First-principles data

crystal	symmetry	system	functional	remark	result
InAl3O4	Amm2	-	SG4	-	average high-frequency dielectric constant 4.659; orientationally averaged refractive index in the long-wavelength limit 2.158
Mo2Ti3WC6	C2/m	V_C^{0} center (next to 1 Mo, 3 Ti and 2 W), vs. pure elements, 36 atoms/cell	r2SCAN+SOC	doubtful: it includes the strain energy of another functional's geometry	E_f 0.18 eV
Ti3Ir2NiInAl2	Amm2	(010) surface, 6.2 Å film	SevenNet-l3i5 (machine-learned potential)	-	surface energy γ 2.16 J m-2
Pd3V (0001) surface	P63/mmc	8.8 Å slab	r²SCAN	-	electronic DOS in a window of about ±0.2 eV centered on the Fermi energy 0.814 states/eV per atom; spin polarization near EF 46.55 %; maximum local spin moment 2.097 μ_B
CuNiScMg (110) surface	F-43m	6.6 Å slab	GGA-PBEsol	-	workfunction 3.78 eV
Sn7Nb10	P-31m	O_i^{0} center, Sn-rich environment, 34 atoms per supercell	DFT-LDA	doubtful: it includes the strain energy of another functional's geometry	E_f -3.42 eV
MgPbSSe	P-6m2	-	SCAN+rVV10	-	calculated direct gap Eg,dir 1.338 eV
InZnAgPd	F-43m	-	r²SCAN	-	volume per atom 16.7 Å3/atom
3R-copper indium oxide	-	Pt_In center, substitution level 1/7	r²SCAN	-	substitution energy E_sub 4.35 eV
NiTiSc	P-62m	Nb_Sc center, substitution level 1/9	GGA-PBEsol	-	substitution energy E_sub 0.93 eV
Sn2Ga2In3	C2/m	-	GGA-PBEsol	-	lowest optical phonon frequency at Γ (imaginary shown as negative) 43.05 cm-1
TiHfC2	-	thin film exposing the (100) face, film thickness ~10 Å, {110}-oriented with respect to the parent cubic axes, Mo in place of the outermost Ti	HSE	-	workfunction 4.02 eV
IrZrP (100) surface	Pnma	6.5 Å slab	GAM	-	workfunction 4.32 eV
wolframite-type nickel(II) molybdate	-	Nb_Ni center, substitution level 1/4	r2SCAN+rVV10	not the ground state; doubtful: it includes the strain energy of another functional's geometry	substitution energy E_sub -3.04 eV
Bi2CdBa2 (100) surface	Cmc21	5.0 Å slab	HSE	-	ionization potential 3.00 eV
Nb3Ta2C2N3	P3m1	Se_C center (next to 6 Ta), substitution level 1/8	mBEEF	-	electronic DOS in a window of about ±0.4 eV centered on the Fermi energy 0.390 states/eV per atom